Calculated properties

A gallium dopant on an aluminum site (Ga(Al)) in Heusler VMn2Al (Fm-3m, no. 225) (25% Ga substitution) was studied in PW91 (remark: doubtful: the average over energy may be far from the value at the Fermi level itself, and can even change the other way), where its DOS spin polarization near E_F equals -70.63 %.
Within GGA-PBEsol, IrPtAg2 (Pmm2, no. 25) is found to have a DOS spin polarization near E_F of -4.32 % and a largest on-site spin moment of 0.164 Bohr magnetons.
MnMoN2 (P63/mmc, no. 194) was studied in GGA-PBE (remark: doubtful), where its DOS spin polarization near E_F equals -12.31 %.
rock-salt NiO (001) (film thickness 6.1 Å) was studied in GGA-PBEsol (remark: not the ground state; doubtful), where its DOS spin polarization near E_F equals -30.68 % and its largest on-site spin moment equals 1.119 Bohr magnetons.
MoCrSiGe (P21, no. 4) was studied in GGA-PBE, where its DOS spin polarization near E_F equals 18.60 % and its largest on-site spin moment equals 1.430 Bohr magnetons.
The (110) surface of CoCuAl2 (P4/mmm) (10.1 Å film) was studied in r²SCAN (remark: doubtful), where its DOS spin polarization near E_F equals -12.74 %.
Within GGA-PBEsol, FeCoO2 (110) (P4/mmm, no. 123) (film thickness 4.2 Å) (remark: not the ground state) is found to have a DOS spin polarization near E_F of -80.10 % and a largest on-site spin moment of 3.622 Bohr magnetons.
Within LDA, HfFeGe (P-62m, no. 189) (remark: doubtful) is found to have a DOS spin polarization near E_F of -5.26 % and a largest on-site spin moment of 0.212 Bohr magnetons.
Within revTPSS, Mn4Ru2SiGe (P-4m2, no. 115) (remark: doubtful: the average over energy may be far from the value at the Fermi level itself, and can even change the other way) is found to have a DOS spin polarization near E_F of 85.06 %.
Within rev-vdW-DF2, inverse Heusler Mn2RuSi (F-43m, no. 216) (remark: doubtful: the average over energy may be far from the value at the Fermi level itself, and can even change the other way) is found to have a DOS spin polarization near E_F of 67.74 %.
A (0001)-oriented film of Ir2Ni (t_film ≈ 13 Å, surface ∥ parent {111}_cubic, outermost Ir → Ru) was studied in GGA-PBE, where its DOS spin polarization near E_F equals 0.98 %.
Within GGA-PBE, marcasite-type CoTe2 is found to have a DOS spin polarization near E_F of -5.98 % and a largest on-site spin moment of 0.624 Bohr magnetons.
Within r²SCAN, K2OsBr6 (Fm-3m, no. 225) is found to have a DOS spin polarization near E_F of -99.22 % and a largest on-site spin moment of 1.520 Bohr magnetons.
Within PW91, a (001) film of TaAl12 (about 8 Å thick, with Ti for the outermost Al) is found to have a DOS spin polarization near E_F of 17.32 % and a largest on-site spin moment of 0.473 Bohr magnetons.
Within GGA-PBEsol, CoAgIr (100) (Imm2, no. 44) (film thickness 6.7 Å) (remark: doubtful) is found to have a DOS spin polarization near E_F of -49.67 %.
A (001)-oriented film of IrCo (t_film ≈ 9 Å, surface ∥ parent {311}_cubic, outermost Ir → Al) was studied in GGA-PBEsol, where its DOS spin polarization near E_F equals -10.74 % and its largest on-site spin moment equals 0.768 Bohr magnetons.
A (0001)-oriented film of TaGe2 (thickness ~9 Å, V replacing the outermost Ta atoms) was studied in GGA-PBEsol, where its DOS spin polarization near E_F equals 5.41 % and its largest on-site spin moment equals 1.411 Bohr magnetons.
Within GGA-PBE, a zirconium dopant on a titanium site (Zr(Ti)) in β-TiCl3 (25% Zr substitution) (remark: doubtful: the k-mesh, or the interpolation on it, may be too coarse) is found to have a DOS spin polarization near E_F of 43.37 %, a net magnetic moment of the simulation cell (spin only) of 0.648 Bohr magnetons and a largest on-site spin moment of 0.198 Bohr magnetons.
CoCu (11-20) (P-6m2, no. 187) (film thickness 7.4 Å) was studied in PW91 (remark: doubtful), where its DOS spin polarization near E_F equals -72.56 %.
The (0001) surface of Pr2O3 (P-3m1) (5.9 Å film) was studied in GGA-PBEsol, where its DOS spin polarization near E_F equals 100 % and its largest on-site spin moment equals 1.882 Bohr magnetons.
A nickel dopant on a cobalt site (Ni(Co)) in Heusler MnCo2Ge (12.5% Ni substitution) was studied in vdW-DF-C09 (remark: doubtful: the average over energy may be far from the value at the Fermi level itself, and can even change the other way), where its DOS spin polarization near E_F equals 25.74 %.
Cr substituting for V in VFeCoGe (F-43m) (1 in 8) was studied in GGA-PBE (remark: doubtful: the average over energy may be far from the value at the Fermi level itself, and can even change the other way), where its DOS spin polarization near E_F equals 58.76 %.
Within GGA-PBEsol, Ni6CuAu5 (Pmm2, no. 25) (remark: doubtful) is found to have a DOS spin polarization near E_F of -29.02 %.
Within GGA-PBEsol, Nb4CrN5 (I4/mmm) (remark: not the ground state) is found to have a DOS spin polarization near E_F of 7.20 % and a largest on-site spin moment of 2.204 Bohr magnetons.
The (110) surface of B2 CoFe (Pm-3m) (11.9 Å film) was studied in r²SCAN (remark: doubtful), where its DOS spin polarization near E_F equals -30.28 %.
PtNiCu2 (010) (Cm, no. 8) (film thickness 7.9 Å) was studied in BLYP (remark: doubtful), where its DOS spin polarization near E_F equals -52.49 %.
A (0001)-oriented film of Fe3Ni2 (t_film ≈ 8 Å, surface ∥ parent {111}_cubic, outermost Fe → Ru) was studied in GGA-PBE, where its DOS spin polarization near E_F equals -45.42 % and its largest on-site spin moment equals 2.761 Bohr magnetons.
The (110) surface of CoPtAuCu (Pmm2) (8.9 Å film) was studied in GGA-PBE (remark: doubtful), where its DOS spin polarization near E_F equals -67.58 %.
The (110) surface of B2 FeRh (Pm-3m) (6.4 Å film) was studied in GGA-PBE, where its DOS spin polarization near E_F equals -55.06 % and its largest on-site spin moment equals 3.274 Bohr magnetons.
Within GGA-PBEsol, a (311) film of Al (about 11 Å thick, with Ti for the outermost Al) is found to have a DOS spin polarization near E_F of 32.76 % and a largest on-site spin moment of 0.591 Bohr magnetons.
ThCo2Si2 (I4/mmm, no. 139) was studied in GGA-PBEsol (remark: doubtful: the average over energy may be far from the value at the Fermi level itself, and can even change the other way), where its DOS spin polarization near E_F equals 17.19 %.
Within GGA-PBE, Ta3Co3Ge2Si (P-62m, no. 189) is found to have a DOS spin polarization near E_F of -4.95 % and a largest on-site spin moment of 0.387 Bohr magnetons.